Relaxed structures from a DFT study of the gas-phase protolysis Al(CH3CH(CH3)O)(CH3)2 + CH3C(O)OH → Al(CH3C(O)O)(CH3)2 + CH3CH(CH3)OH

They can include metastable forms and fragments. Learned potentials proposed many of the starting structures.

The products' complex (1 Al, 7 C, 17 H and 3 O atoms, singlet), relaxed in ωB97X-D3(BJ):
28
pbc="F F F"
Al 1.18 0.402 0.141
C 1.091 0.775 2.064
H 0.122 1.214 2.361
H 1.25 -0.12 2.691
H 1.869 1.502 2.355
C 2.736 -0.434 -0.688
H 2.577 -0.625 -1.763
H 3.634 0.203 -0.602
H 2.986 -1.401 -0.218
C -2.342 -1.967 -0.022
H -2.999 -1.111 -0.241
H -2.146 -2.508 -0.961
H -2.875 -2.64 0.667
C -1.037 -1.506 0.606
H -1.245 -0.955 1.54
C -0.071 -2.643 0.891
H 0.864 -2.269 1.336
H -0.522 -3.354 1.599
H 0.176 -3.178 -0.039
O -0.379 -0.592 -0.304
C -0.623 3.614 -1.787
H 0.082 3.719 -2.625
H -1.647 3.814 -2.125
H -0.327 4.343 -1.018
C -0.509 2.222 -1.219
O -1.498 1.468 -1.18
O 0.665 1.886 -0.795
H -1.012 0.141 -0.665

The reactants' complex (1 Al, 7 C, 17 H and 3 O atoms, singlet), relaxed in ωB97X-D3(BJ):
28
pbc="F F F"
Al 0.982 0.181 0.191
C 0.415 1.323 1.685
H -0.678 1.48 1.717
H 0.689 0.857 2.649
H 0.895 2.317 1.678
C 2.742 0.379 -0.635
H 2.806 -0.144 -1.604
H 3.028 1.432 -0.803
H 3.526 -0.055 0.011
C -2.106 -1.556 0.492
H -2.227 -0.46 0.513
H -2.279 -1.912 -0.539
H -2.886 -1.991 1.136
C -0.704 -1.956 0.954
H -0.567 -1.572 1.986
C -0.53 -3.471 0.983
H 0.486 -3.73 1.317
H -1.256 -3.946 1.663
H -0.672 -3.885 -0.029
O 0.272 -1.395 0.101
C 0.186 3.127 -1.532
H 1.245 2.911 -1.735
H -0.131 4.029 -2.067
H 0.077 3.268 -0.447
C -0.657 1.968 -1.969
O -1.568 1.961 -2.741
O -0.263 0.793 -1.351
H -0.826 0.047 -1.624
